First-principles data

Calculations on CaRhPtGa<sub>2</sub> (space group P4/nmm) with HSE06 yield a theoretical E<sub>g</sub> of 0.00 eV.
With PBEsol, we obtain for PtTe<sub>5</sub> (space group P2/m) a min. optical phonon freq. at Γ (imag. as negative) of 55.36 cm-1.
Calculations on the (111) alpha′-Ag<sub>3</sub>In surface (space group Pm-3m) (t<sub>film</sub> = 7.2 Å) with sX-LDA yield a theoretical E<sub>g</sub> of 0.00 eV.
With vdW-DF-cx+SOC, we obtain for Mg4CoIr3Sn4 (space group I-42m) (remark: doubtful: it includes the strain energy of another functional's geometry) a mixing enthalpy with respect to P4/nmm MgCoSn and P4/nmm MgIrSn of 1.570 meV atom⁻¹.